{"compound": "NaTiAs", "space_group": "P4/nmm", "method": "r²SCAN", "DOS near EF (about ±0.2 eV) [states/eV per atom]": 0.773, "isotropic shear modulus μ (Hill approximation) [GPa]": 24.24, "E_VRH [GPa]": 62.45, "C11 [GPa]": 89.67, "C12 [GPa]": 28.29, "C13 [GPa]": 33.61}
{"compound": "ZrCu₂Cd intermetallic", "space_group": "Fm3̄m, cubic", "method": "WC", "DOS near EF (about ±0.2 eV) [states/eV per atom]": 0.344, "Fermi velocity averaged over the Fermi surface [10⁵ m/s]": 5.556}
{"compound": "dhcp Pd", "space_group": "P6₃/mmc, hexagonal", "method": "PBE", "DOS near EF (about ±0.2 eV) [states/eV per atom]": 2.154, "Fermi velocity averaged over the Fermi surface [10⁵ m/s]": 2.373}
{"compound": "TiWCo₆ intermetallic", "space_group": "P4/mmm, tetragonal", "method": "PBE", "remark": "doubtful", "DOS near EF (about ±0.2 eV) [states/eV per atom]": 0.973}
{"compound": "CoNiPAs", "space_group": "Pmm2, orthorhombic", "system": "under 16 GPa", "method": "r²SCAN", "DOS near EF (about ±0.2 eV) [states/eV per atom]": 0.520}
{"compound": "Hf₂Zr₂Si₃Ge", "space_group": "Pm, monoclinic", "system": "-2.4% (001) biaxial strain", "method": "SCAN", "DOS near EF (about ±0.2 eV) [states/eV per atom]": 0.245}
{"compound": "LiIrAl₂ intermetallic", "space_group": "Fm3̄m, cubic", "system": "at the lattice parameters of LiIrGa₂", "method": "PBE", "DOS near EF (about ±0.2 eV) [states/eV per atom]": 0.401, "Fermi velocity averaged over the Fermi surface [10⁵ m/s]": 7.659}
{"compound": "cubic Laves phase ZrV₂", "system": "-1% (110) biaxial strain", "method": "PBEsol", "DOS near EF (about ±0.2 eV) [states/eV per atom]": 1.836, "strain energy per atom [meV per atom]": 0.824, "mean biaxial stress (tension positive) [GPa]": -0.800}
{"compound": "L10 PtZn", "space_group": "P4/mmm, tetragonal", "method": "revPBE", "DOS near EF (about ±0.2 eV) [states/eV per atom]": 0.222, "Fermi velocity averaged over the Fermi surface [10⁵ m/s]": 11.10}
{"compound": "MoGeSi", "space_group": "I4mm, tetragonal", "system": "biaxially strained by +2.4% in the (001) plane, cell otherwise fixed", "method": "SCAN", "remark": "doubtful", "DOS near EF (about ±0.2 eV) [states/eV per atom]": 0.071}
{"compound": "InBSb₂", "space_group": "P4̄m2, tetragonal", "method": "PBE", "DOS near EF (about ±0.2 eV) [states/eV per atom]": 0.142}
{"compound": "Au", "method": "PBEsol", "DOS near EF (about ±0.2 eV) [states/eV per atom]": 0.284, "Fermi velocity averaged over the Fermi surface [10⁵ m/s]": 13.40}
{"compound": "bismuth ruthenium aluminum oxide (Bi₂RuAlO₆)", "space_group": "P4/mmm, tetragonal", "method": "PBEsol", "DOS near EF (about ±0.2 eV) [states/eV per atom]": 0.361}
{"compound": "NbWS₂Se₂", "space_group": "P6̄m2, hexagonal", "system": "-1% (0001) biaxial strain", "method": "r²SCAN+rVV10", "DOS near EF (about ±0.2 eV) [states/eV per atom]": 0.462}
{"compound": "layered LiNiO2", "space_group": "R-3m", "method": "revPBE", "remark": "doubtful: the average over energy may be far from the value at the Fermi level itself, and can even change the other way", "DOS near EF (about ±0.2 eV) [states/eV per atom]": 0.611}
{"compound": "Nb₃Mo₃CuAl intermetallic", "space_group": "Pmm2, orthorhombic", "method": "PW91", "DOS near EF (about ±0.2 eV) [states/eV per atom]": 1.058}
{"compound": "TaP", "space_group": "P-6m2", "method": "SCAN", "DOS near EF (about ±0.2 eV) [states/eV per atom]": 0.142}
{"compound": "hafnium niobium titanium silicide (HfNbTi₂Si₄)", "space_group": "Pmmm, orthorhombic", "method": "PBEsol", "DOS near EF (about ±0.2 eV) [states/eV per atom]": 0.555}
{"compound": "niobium platinum sulfide (NbPtS₄)", "space_group": "P2/m, monoclinic", "method": "LDA", "DOS near EF (about ±0.2 eV) [states/eV per atom]": 0.608}
{"compound": "SnGe", "space_group": "I-4m2", "system": "+3.6% uniaxial strain along [110]", "method": "PBEsol", "DOS near EF (about ±0.2 eV) [states/eV per atom]": 0.447, "Fermi velocity averaged over the Fermi surface [10⁵ m/s]": 12.51, "σ (uniaxial, tension positive) [GPa]": 3.272}
{"compound": "Pt₃NiGeSi₃", "space_group": "Pm, monoclinic", "system": "under uniaxial strain of +3% in the [001] direction", "method": "LDA", "DOS near EF (about ±0.2 eV) [states/eV per atom]": 0.315}
{"compound": "NbMoSe₃Te", "space_group": "P3m1, trigonal", "method": "r²SCAN+D3(BJ)", "DOS near EF (about ±0.2 eV) [states/eV per atom]": 0.526}
{"compound": "rhombohedral Sb", "space_group": "R-3m", "system": "at 3 GPa", "method": "PBE", "remark": "doubtful: the k-mesh, or the interpolation on it, may be too coarse", "DOS near EF (about ±0.2 eV) [states/eV per atom]": 0.079, "isotropically averaged Drude plasma energy [eV]": 2.599, "ab-plane unscreened plasma frequency [eV]": 2.859, "intraband plasma frequency ωp (E ∥ c) [eV]": 1.978, "⟨ρλ⟩ (orientational average) [10⁻¹⁶ Ω m²]": 66.69, "ab-plane ρ × λ [10⁻¹⁶ Ω m²]": 57.45}
{"compound": "BiVAs2Cl2", "space_group": "Pm", "method": "PBE+D3(BJ)", "DOS near EF (about ±0.2 eV) [states/eV per atom]": 0.523, "DOS spin polarization near EF [%]": 22.91, "largest single-site spin moment (m_max) [μ_B]": 1.669}
{"compound": "Hf2Ag", "space_group": "I4/mmm", "method": "AM05", "DOS near EF (about ±0.2 eV) [states/eV per atom]": 0.411, "Fermi velocity averaged over the Fermi surface [10⁵ m/s]": 4.741}
{"compound": "Ag₃Bi intermetallic", "space_group": "Pm3̄m, cubic", "method": "LAK", "DOS near EF (about ±0.2 eV) [states/eV per atom]": 0.323}
{"compound": "hexagonal WN", "space_group": "P6̄m2, hexagonal", "method": "WC", "DOS near EF (about ±0.2 eV) [states/eV per atom]": 0.508, "Fermi velocity averaged over the Fermi surface [10⁵ m/s]": 7.143}
{"compound": "CSi₉", "space_group": "I4̄m2, tetragonal", "method": "TPSS", "remark": "doubtful", "DOS near EF (about ±0.2 eV) [states/eV per atom]": 0.039}
{"compound": "TiCuAl₂ intermetallic", "space_group": "R3m, rhombohedral", "method": "AM05", "DOS near EF (about ±0.2 eV) [states/eV per atom]": 0.590}
{"compound": "Ge₂AsScO₅", "space_group": "P3m1, trigonal", "method": "rev-vdW-DF2", "DOS near EF (about ±0.2 eV) [states/eV per atom]": 0.292}
{"compound": "HfSnSe₂Te₂", "space_group": "Pm, monoclinic", "system": "-2.4% (100) biaxial strain", "method": "r²SCAN+D3(BJ)", "DOS near EF (about ±0.2 eV) [states/eV per atom]": 0.163, "strain energy per atom [meV per atom]": 12.30, "mean biaxial stress (tension positive) [GPa]": -2.855}
{"compound": "PbSrHfNbO6", "space_group": "F-43m", "system": "-1% biaxial strain in the (001) plane", "method": "PW91", "DOS near EF (about ±0.2 eV) [states/eV per atom]": 0.323}